* AuAlS2 [R3m]: DFT-LDA theoretical band-gap energy 1.04 eV
* cubic NaNbO3 [Pm-3m], at 4 GPa: SCAN0 theoretical band-gap energy 4.13 eV; vs measured: NaNbO3 (cubic perovskite, Pm-3m) at ambient pressure: band gap 3.29 eV
* CrNi3Al2 [Cmmm], on the lattice of CrRu3Al2: PBEsol+DMFT theoretical band-gap energy 0.00 eV
* CrAsS4, two-dimensional crystal, on the lattice of CrPS4: HSE theoretical band-gap energy 1.39 eV
* tetragonal VN [I4/mmm], on the lattice of MnN: r²SCAN theoretical band-gap energy 0.00 eV; vs measured: unstrained VN (NaCl type, Fm-3m): band gap 0 eV (a metal, no gap)
* tetragonal Pb3Hg2S5 [I4/mmm]: HISS+SOC theoretical band-gap energy 0.81 eV
* trigonal TaSiGe [P3112], -0.8% uniaxial strain along [0001]: HSE theoretical band-gap energy 0.00 eV; vs measured: unstrained TaSiGe (phase not stated): band gap 0 eV (metallic, no gap)
* V4Co5Sb5 [I-4], +2% biaxial strain in the (100) plane, other dimensions held: mBJ theoretical band-gap energy 0.85 eV
* orthorhombic Ga6AsP5 [C222], -1.6% uniaxial strain along [010]: r²SCAN theoretical band-gap energy 1.58 eV
* orthorhombic Hg2ZnTe3 [Immm], on the lattice of Cd2ZnTe3: HSE theoretical band-gap energy 0.00 eV
* rock-salt CdTe [Fm-3m], -0.75% biaxial strain in the (111) plane: HSE theoretical band-gap energy 0.00 eV; vs measured: unstrained CdTe (phase not stated): band gap 1.44 eV (300 K, direct; zincblende and wurtzite not distinguished)
* HfZrSTeSe2 [Pm], -0.75% biaxial strain in the (100) plane: rev-vdW-DF2 theoretical band-gap energy 0.00 eV
* orthorhombic InYTe2 [Cccm]: HSE theoretical band-gap energy 0.00 eV
* monoclinic Sr2Si3O8 [C2/m]: r2SCANh theoretical band-gap energy 5.31 eV
* cubic LaAu7O12 [Im-3], on the lattice of LaCu7O12: HSE theoretical band-gap energy 0.00 eV
* triclinic Zn3P2O8 [P-1], -0.75% uniaxial strain along [010]: HSE theoretical band-gap energy 5.26 eV